Simulation summary

- C-decorated Ru (11-22) grain boundary (interstitial sites 2 and 3 occupied): r2SCAN grain boundary segregation energy per defect -0.97 eV, grain boundary energy per unit area -0.53 J/m^2, grain-boundary free volume 0.420 angstrom, specific resistance 0.612 fΩ m²
- In-for-Si substitution at plane 5, site 3 (4-fold coordinated by Si) in a-Ti0.50Si0.50-on-Si contact sample 8: r²SCAN (VASP, relaxed) segregation energy relative to the bulk -0.16 eV, n-SBH change 0.913 eV, dopant-induced volume change ΔV 6.56 Å^3
- Si/amorphous Pt0.50Si0.50 interface (sample 2) with Sb in place of Si at site 1 of layer 1 (neighboring atoms: 2 Pt and 2 Si): HSE06 + SOC segregation energy relative to the bulk -1.01 eV, n-SBH change -0.158 eV
- H migration along As–Si⁴⁺–CH2 (As and CH2 each substituting for O) in amorphous SiO2 (model E, around site 31, Si–O–Si angles 120° and 120°): PET-MAD (a learned potential) E_f (relative to the atom in c-Si) -1.97 eV, hopping barrier 2.40 eV
- substitutional Se at the Ge site with 7 Ti and 2 Si neighbours (site 6) in the amorphous layer of the a-Ti0.62(Si,Ge)0.38/Si0.5Ge0.5 contact (sample 4): r2SCAN dopant-induced volume change ΔV -0.239 Å^3, energy left over after taking out the dopant atom 1e-05 eV, absolute residual ΔV after dopant removal 0.11 Å^3
- insertion of Al(NH2) into the H3CH2Si–SH bond: CCSD(T) at the basis limit prereactive complex binding energy 12.23 kJ mol⁻¹, activation barrier for insertion 63.35 kJ mol⁻¹, product energy relative to separated reactants -141.93 kJ mol⁻¹
- P hopping along Si²⁺-O-Si²⁺ at a Si(001)/SiO2 interface, model B (across 8: Si-O-Si 138°): HSE06 (CP2K, on relaxed structures, arrangements: 3) E_f (relative to the atom in c-Si) 2.17 eV
- atomic oxygen on a +3% strained Co(0001) surface: HSE06 (VASP, free layers: 2, k points: 12, layers: 4) O adsorption energy at 1/4 ML coverage -1.92 eV, work function at 1/4 ML relative to the clean surface 0.96 eV
- W Σ9(114) GB (model 2) with one interstitial Cl atom at position 2 and one substitutional Cl atom at the large-volume site: r²SCAN (our DFT code, on a learned potential's structure, mesh ang: 24, spin orbit: True) grain boundary segregation energy per defect -2.92 eV
- (11-21) grain boundary in Ru with vacancies at both the loose site and the tight site: LDA (CP2K, on a learned potential's structure, grid ry: 600, mesh ang: 28, transmission mesh ang: 130) specific resistance 0.402 fΩ m²
- O_ads on Pd(111) covered with one monolayer of W: the mean of r²SCAN and BEEF-vdW O adsorption energy at 1/4 ML coverage -3.96 eV, energy to exchange the top two layers with adsorbed oxygen 0.91 eV per atom
- As for Si in plane 4 (site 2, with 4 Si as neighbours) at a contact of amorphous Co0.50Si0.50 on Si, sample 2: r²SCAN (our DFT code, on VASP's structure, cutoff ev: 600) segregation energy relative to the bulk -0.65 eV, n-SBH change -0.840 eV